| crystal | system | functional | remark | result |
|---|---|---|---|---|
| sapphire (Al2O3) | Ni-on-Al substitution, defect conc. 1E20/cm3, q = -1, 2 unpaired e⁻, directional avg., excl. free-carrier scattering | r2SCAN + T-matrix and Boltzmann transport | this method missed its lab check on dopants that give free carriers; leaves out scattering by the defect's spin or reorientation | κL (300 K, defect mass perturbation only) 36.0 W/mK |
| cassiterite (SnO2) | N-on-O substitution, charge-neutral paramagnetic centers with 1 unpaired electron, N_def = 1×10^20 cm^-3 | HSE06 (partly with r2SCAN force constants) + T-matrix and Boltzmann transport | the same calculation in r2SCAN missed its lab check; leaves out scattering by the defect's spin or reorientation | phonon thermal conductivity normal to the c-axis at 300 K 39.8 W/mK; κph(300 K) along c 59.4 W/mK |